{"compound": "V2AlC", "space_group": "P63/mmc", "system": "neutral Al monovacancy, Al chemical potential set to that of the pure element", "method": "RPBE on rescaled r2SCAN geometries", "remark": "not checked against measurements", "formation enthalpy [eV]": 2.7}